When TlBaLaSc2Se2S4 (P-1) is calculated with r²SCAN, the volumetric mass density is 5.10 g/cm³, the energy above the lowest-energy combination of other phases is 73 meV/atom and the E_coh is 5.00 eV per atom.
When α-SnWO₄ (temperature: 900, bands: hse06, carriers: electrons, doping: 19) is calculated with phonons at Γ and the response to a field (r2SCAN+U), the effective PO phonon energy ħω_PO is 56 meV.
When MoO₃ (Cc, monoclinic) is calculated with r2SCAN+U, at 0 K, by one route, the spontaneous electric polarisation (P_s) is 97.6 μC cm⁻².
When Mo₄Al₃Ge₅ (Pm, monoclinic) is calculated with r²SCAN, the bulk modulus K is 160 GPa.